DFT results

gaseous Mo(NtBu), name: (tert-butylimido)molybdenum
functional: B2GP-PLYP-D3(BJ)//ωB97X-D3(BJ)
remark: a ground state's spin is unsure; spin-contaminated
ΔE_elec (quintet − triplet): 0.27 eV

a-In–Ga–Zn–O with cation ratio In:Ga:Zn = 1:1:4, Ga atom (neighbours O at 1.79, 1.82 and 1.87 Å; H at 1.77 Å; nearest metal In at 3.18 Å; 1.77 Å from the defect) at an O vacancy holding two H (charge +2; as one H on metal and a hydroxyl; the missing O was bonded to 2 Ga and 1 Zn; nearest metals Ga at 1.8 Å, Zn at 1.9 Å, Ga at 2.0 Å, Ga at 3.2 Å and Ga at 3.4 Å)
functional: LAK ΔSCF on r2SCAN geometries
remark: not checked against measurements; a learned potential made the glass; without the cell's charged background, about 0.2 eV higher per unit of positive charge
core-electron binding energy shift ΔCEBE of Ga 2p from the Ga mean in the defect-free film: 0.41 eV

isolated neutral Br–Cd diatomic system, energies in the center-of-mass system, collision at zero impact parameter, lowest state found
functional: scalar-relativistic r2SCAN
remark: not checked against measurements
closest-approach distance at 1000 eV: 0.662 Å
closest-approach distance at 3000 eV: 0.4695 Å

pseudomorphic palladium on silver (100)
functional: DFT-PBEsol
remark: the same calculation in r2SCAN+rVV10 missed its lab check on wetting
energy change per atom on transferring metal from its unstrained bulk to monolayer 1 (negative when it wets): 0.34 eV
formation energy per atom of monolayer 2 relative to the unstrained bulk metal: 0.07 eV
formation energy per atom of monolayer 3 relative to the unstrained bulk metal: 0.02 eV
energy per unit area to cover the bare substrate with one monolayer taken from the bulk metal: 0.66 J m⁻²
adsorption energy per atom of the first monolayer, free-atom reference (positive = exothermic): 4.10 eV
overlayer-to-subsurface energy difference per atom, E_sub − E_surf, for the first ML capped by one substrate layer: -0.46 eV

2H-WS2 (space group P63/mmc), Ni on W's site
functional: DD-RSH-CAM
remark: this method missed its lab check
maximum stable charge state: 0.00 e

Mo(110), with half a layer of O in threefold hollows (2×1), C atom (in C11H13Hf; bonded to H, 2 C and Hf; one of 10 alike) of reacted HfCp2Me2 (split into C11H13Hf (on O) and CH3 (on Mo)), coverage 0.89 per nm²
functional: r2SCAN+rVV10
remark: other products may be lower
r(C-H): 1.08 Å
d_min(C–C): 1.40 Å
longest C-C bond distance: 1.42 Å
r(C-Hf): 2.56 Å
perpendicular height above the outermost heavy atom of the adsorbate-free substrate: 2.6 Å

gas-phase dissociative electron attachment e⁻ + Mo(CO)3(CNMe) → Mo(CO)2(CNMe)⁻ + CO, CNMe: methyl isocyanide
functional: B2GP-PLYP-D3(BJ)//ωB97X-D3(BJ)
remark: not checked against measurements
0 K thermochemical limit for the reaction: 0.84 eV

a-In–Ga–Zn–O with cation ratio In:Ga:Zn = 3:1:2, O atom (bonded to 2 In and 2 Zn; 3.76 Å from the defect) at interstitial H (charge +1; as a hydroxyl; nearest metals In at 2.6 Å, In at 2.7 Å, Ga at 2.9 Å, In at 3.0 Å and Ga at 3.1 Å)
functional: DFT-r2SCAN
remark: such values missed their lab check; a learned potential made the glass
¹⁷O C_Q: -1.20 MHz
EFG asymmetry parameter η: 0.66

Ta (space group Im-3m), in tension along [111], other stresses relaxed
functional: DFT-r2SCAN
remark: not checked against measurements; approximate; only a few wavevectors were tested
ideal strength (true stress, limited by phonon instability): 21.7 GPa
tensile ε_eng at instability onset: 20.0 %

splitting of surface-bound SiCl2N(C(CH3)(NCH3))(CH3) into surface-bound SiClN(C(CH3)(NCH3))(CH3) and one chlorine adatom on the NiSi(111) face terminated by both nickel and silicon
functional: harmonic transition-state theory on RPBE//rev-vdW-DF2
log10 of the forward rate constant in s⁻¹ at 200 °C: 12.7
log10 of the forward rate constant in s⁻¹ at 300 °C: 13.1
log10 of the forward rate constant in s⁻¹ at 400 °C: 13.1
base-10 logarithm of the per-site reverse rate constant in s⁻¹ at 300 °C and unit coverages: 9.1

(CH3)3SiN(CH3)2 adsorbed on bare Pd(111), coverage 0.95 × 10¹⁴ cm⁻², molecular state
functional: r2SCAN+rVV10
remark: this method missed its lab check
adsorbate binding energy Eb (more negative = stronger binding): -1.54 eV

bimolecular gas-phase exchange AlF3 + Al(C2H5)3 → Al(C2H5)F2 + Al(C2H5)2F
functional: r2SCAN-D4//ωB97X-D3(BJ)
remark: not checked against measurements
ΔHr(T = 298 K): -36.5 kJ/mol